{"compound": "Ga₃AlN₄", "space_group": "Cm", "system": "H interstitial (Hᵢ)", "method": "DD-RSH-CAM", "(+/-) defect level above the top of the valence band [eV]": 3.33, "(+/-) defect level below the bottom of the conduction band [eV]": 0.93}
{"compound": "K₂MgH₄", "space_group": "I4/mmm", "system": "K-site Ba (Ba_K)", "method": "r2SCAN with HSE06 band edges", "(+/0) defect level above the top of the valence band [eV]": 4.06, "(+/0) defect level below the bottom of the conduction band [eV]": 0.45}
{"compound": "LaZnPO", "space_group": "P4/nmm", "system": "H interstitial (Hᵢ)", "method": "hybrid DFT (HSE06)", "(+/-) defect level above the top of the valence band [eV]": 1.26, "(+/-) defect level below the bottom of the conduction band [eV]": 0.17}
{"compound": "BaMgAsF", "space_group": "P4/nmm", "system": "antisite As on the F sublattice (As_F)", "method": "hybrid DFT (HSE06)", "(2+/+) defect level above the top of the valence band [eV]": 0.56, "(2+/+) defect level below the bottom of the conduction band [eV]": 1.64, "(+/0) defect level above the top of the valence band [eV]": 0.78, "(+/0) defect level below the bottom of the conduction band [eV]": 1.42, "(0/2-) defect level above the top of the valence band [eV]": 2.07, "(0/2-) defect level below the bottom of the conduction band [eV]": 0.13}